## ZrAgF6 (Fm-3m)
PBEsol results
formation energy: -2.69 eV per atom

## Ti5In3 (P63/mcm)
PBEsol results
formation energy: -0.11 eV per atom

## V2MoS4Se2 (P3m1)
HSE06 results
remark: doubtful: it includes the strain energy of another functional's geometry
formation energy: -0.91 eV per atom

## WRuCoAl (Pmmm)
LDA results
formation energy: -0.17 eV per atom

## Hf2MnOs3 (R-3m)
mBEEF results
remark: doubtful: it includes the strain energy of another functional's geometry
formation energy: -0.42 eV per atom

## NbCo3NiAg (Cm), Cm order with 42% unlike pairs
r2SCAN results
remark: doubtful
formation energy: 0.03 eV per atom

## ZrW2TiC4 (C2/m)
r2SCAN results
formation energy: -0.53 eV per atom

## La3Cd2Sn4 (C2/m)
PET-OMAD-S (machine-learned potential) results
formation energy: -0.59 eV per atom

## TiVS4 (P-3m1)
MS-B86bl results
remark: doubtful: it includes the strain energy of another functional's geometry
formation energy: -1.01 eV per atom

## BaPdSn2 (Cmcm)
PET-MAD-S 1.6 (machine-learned potential) results
formation energy: -0.76 eV per atom

## B2Al3N3P2 (R3m)
r2SCAN results
formation energy: -0.62 eV per atom

## Cd5HgS3Te3 (Cm)
PET-MAD-S 1.6 (machine-learned potential) results
formation energy: -0.59 eV per atom